Simulation summary

According to r²SCAN, Mg2Ni7P4 [#31] has a resistivity times mean free path along worst axis of 34.3 ×10⁻¹⁶ Ω m².
According to r²SCAN, Fe2TiSi [P4/mmm] has a resistivity times mean free path along worst axis of 372 ×10⁻¹⁶ Ω m².
According to r2SCAN+rVV10, Y6ZnTe3Se2 [C2/m] has a resistivity times mean free path along worst axis of 43.8 ×10⁻¹⁶ Ω m².
According to r²SCAN, Ta3Fe4Ga [#166] has a resistivity times mean free path along worst axis of 42.0 ×10⁻¹⁶ Ω m².